First-principles data

AuAlS₂ [No. 122] / r2SCAN / magnetic moment per atom 0.00 μ_B/atom